crystal  space group  method  ΔHf [eV per atom]
orthorhombic CaCdHf2O6  Imm2, No. 44  GGA-PBEsol  -2.96
HfMoSi2C4  P3m1  GGA-PBEsol  0.09